With DFT-LDA, we obtain for orthorhombic Nb5Pd (Cmmm, orthorhombic) (under biaxial strain of -1% in the (010) plane) a density of states within about 0.2 eV of the Fermi level of 0.890 states/eV per atom.